Q: What does DFT-r2SCAN give for antiperovskite Lu3InN (Pm-3m)?
A: The bulk modulus B is 104 GPa.

Q: What does DFT-r2SCAN give for YMgRh2IrZn (Cm)?
A: The magnetic moment per atom is 0.00 μB per atom.

Q: What does the Wannier-Mott model (on r2SCAN's masses and permittivity) give for AlGaCdS4 (I-4) (remark: by the Wannier-Mott model)?
A: The calculated excitonic binding energy entering the optical bandgap is 0.10 eV.

Task: estimate the DFT-r2SCAN result for Cs5CI4 (P-1).
Answer: magnetic moment per atom 0.00 μB per atom

Task: estimate the DFT-r2SCAN result for V2NbSi (P42/mmc).
Answer: crystal density 6.53 g/cm³, signed distance to the hull of all other phases (positive above) 146 meV per atom, atomisation energy per atom 5.51 eV per atom and N(E_F) 1.04 per eV per atom

Task: estimate the DFT-HSE06 result for MoFeLa2O6 (P21/c).
Answer: maximum local magnetic moment 4.05 Bohr magnetons and magnetization 0.73 T

Q: What does a learned potential (on structures that it relaxed and DFT didn't) give for Be4ScC2N (R3m) (ion: Be, by: vacancy, directions: 1)?
A: The Be vacancy migration barrier along the lowest-energy path (machine-learning potential) is 0.70 eV.

Q: What does r2SCAN+rVV10 give for VMo2S6 (Cmcm)?
A: The calculated energy band gap is 0.00 eV.

Task: estimate the r2SCAN+U+rVV10 result for Bi2FePdO6 (P21/c).
Answer: crystal density 9.16 g/cm³, signed distance to the hull of all other phases (positive above) 74 meV per atom and N(E_F) 0.15 per eV per atom

Task: estimate the DFT-r2SCAN result for orthorhombic TiGd2O5.
Answer: formation energy per atom -3.66 eV per atom

Task: estimate the DFT-r2SCAN result for NaK3Ge2Si2 (Pnma).
Answer: V/N 31.5 Å^3/atom

Q: What does DFT-r2SCAN give for Zn2Gd2O5 (C2221)?
A: The maximum local magnetic moment is 6.86 Bohr magnetons, the magnetization is 0.00 T and the energetic preference for ferromagnetism over the lowest-lying alternative ordering is -2 meV per magnetic atom.

Q: What does DFT-r2SCAN give for Mn6VNb(001) (P4/mmm)?
A: The surface formation energy is 1.87 J/m².

Q: What does r2SCAN+U give for cobalt fluoride (Pbcn)?
A: The shear modulus μ is 36 GPa and the Young's modulus E is 97 GPa.
Measurements on CoF2 (rutile, P42/mnm) find a shear modulus of 37.71 GPa (298 K, Hill average from single-crystal elastic constants, ultrasonic pulse).

Q: What does a test of r2SCAN+U's magnetic order (no splitting calculated) give for NiTaO4 (I41md) (remark: not an altermagnet)?
A: The mean AM spin splitting at the HSE06 level is 0.000 eV.

Task: estimate the r2SCAN+U result for MnNi2GeO6 (P63/mcm).
Answer: crystal density 5.36 g/cm³ and signed distance to the hull of all other phases (positive above) 317 meV per atom

Task: estimate the DFT-r2SCAN result for Sc2Ge (Cmcm) (remark: the magnetic order is undecided).
Answer: maximum local magnetic moment 0.16 Bohr magnetons, magnetization 0.00 T, magnitude of the spin polarization at the Fermi level 0.00 % and energetic preference for ferromagnetism over the lowest-lying alternative ordering -1 meV per magnetic atom

Task: estimate the DFT-r2SCAN result for titanium monohydride (Fm-3m).
Answer: magnetic moment per atom 0.00 μB per atom

Task: estimate the DFT-r2SCAN result for Pd3OsMn4 (I4mm).
Answer: bulk modulus B 147 GPa

Q: What does DFT-r2SCAN give for NbOsO4 (P21212)?
A: The formation energy per atom is -1.99 eV per atom.

Task: estimate the r2SCAN+rVV10 result for WMnZn2S6 (P-3).
Answer: crystal density 4.88 g/cm³, signed distance to the hull of all other phases (positive above) 83 meV per atom, atomisation energy per atom 4.19 eV per atom and N(E_F) 0.14 per eV per atom

Task: estimate the DFT-r2SCAN result for Cs2Ti2NbTe5 (P-6m2).
Answer: formation energy per atom -0.84 eV per atom

Q: What does r2SCAN+rVV10 give for SnSc2O5 (Pbcn)?
A: The calculated lowest direct bandgap is 3.86 eV.

Task: estimate the r2SCAN+DMFT at 600 K with a fixed double counting, paramagnetic result for MnVC (P4/mmm) (double counting: fixed, bands: r2scan, kelvin: 600).
Answer: paramagnetic DMFT band gap 0.0 eV, maximum single-axis long-lived local moment of the paramagnetic phase from DMFT 2.32 Bohr magnetons and largest equal-time local moment along one axis in DMFT 2.92 Bohr magnetons